First-principles data

Task: estimate the PBEsol result for Bi on the Ge site (BiGe) (site 1 of 3) in Ge3Si7 [Cm] (sublattice concentration 1/9) (remark: doubtful: it includes the strain energy of another functional's geometry).
Answer: ΔE_sub 1.44 eV

Task: estimate the PET-OMAD-S (machine-learned potential) result for Ge substituting for As in Al4P3As [R3m] (1 in 4).
Answer: ΔE_sub 1.74 eV

Q: What does r2SCAN+D3(BJ) give for Ga on the Al site (GaAl) in In2AlSb3 [I-4m2] (sublattice concentration 1/5) (remark: doubtful: it includes the strain energy of another functional's geometry)?
A: The ΔE_sub is 0.07 eV.

Q: What does PET-MAD-S 1.6 (machine-learned potential) give for Te substituting for As in wurtzite AlAs [P63mc] (1 in 24)?
A: The ΔE_sub is 0.14 eV.

Task: estimate the optB88-vdW result for P on the S site (PS) in GeSSe [P3m1] (sublattice concentration 1/9) (remark: doubtful: it includes the strain energy of another functional's geometry).
Answer: ΔE_sub 1.61 eV

Task: estimate the PBEsol result for Bi substituting for Si in Ru4Ge3Si [R3] (1 in 4).
Answer: ΔE_sub 3.13 eV

Q: What does PBEsol give for S on the N site (SN) (next to 6 Hf) in Hf3NbN4 [Pm-3m] (sublattice concentration 1/16)?
A: The ΔE_sub is 3.47 eV.

Task: estimate the WC result for Se on the P site (SeP) in Na4HgP2 [R-3m] (sublattice concentration 1/8) (remark: doubtful: it includes the strain energy of another functional's geometry).
Answer: ΔE_sub -0.66 eV